[DFT-r2SCAN] Cu7Zn3 in C2/m: average Bader volume of Cu = 12.1 Å^3, average Bader volume of Zn = 11.9 Å^3
[r2SCAN+rVV10] Ba3GaS4Br in Pnma: C11 = 70.8 GPa, C12 = 27.7 GPa, C13 = 29.2 GPa, C22 = 91.2 GPa, C23 = 36.0 GPa, C33 = 61.6 GPa
[r2SCAN+rVV10] Ba3GeS5 in I4/mcm: V_zz(Ge) = -1.54 ×10²¹ V/m², Ge-site field-gradient asymmetry parameter = 0.00, absolute value of the nuclear quadrupole coupling constant of germanium = 7.28 MHz, highest nuclear quadrupole resonance frequency of germanium = 1.21 MHz
[DFT-r2SCAN] KZr2(AsO4)3 in R-3c: K 3p orbital occupancy per atom = 6.0, VBM-referenced center of mass of the occupied K 3p partial DOS = -10.97 eV, Zr 4d orbital occupancy per atom = 1.7, VBM-referenced center of mass of the occupied Zr 4d partial DOS = -3.30 eV, As 4s orbital occupancy per atom = 0.5, VBM-referenced center of mass of the occupied As 4s partial DOS = -8.25 eV